Simulation summary

With MACE-MPA-0+D3(BJ) (machine-learned potential), we obtain for ordered Rb$_{0.75}$K$_{1.25}$PdSSe (space group P1) a mean atomic volume of 26 A^3/atom.